Computed values

When fluorite-type PtSn2 (Fm-3m) is calculated with r2SCAN, the lowest optical phonon frequency at Γ (imaginary shown as negative) is 128.2 cm-1, the electron-phonon coupling parameter is 0.349 and the conduction-electron mean free path at 300 K is 13.74 nm. When CuAgZn2 (Fm-3m) is calculated with PBEsol, the bulk modulus is 125 GPa.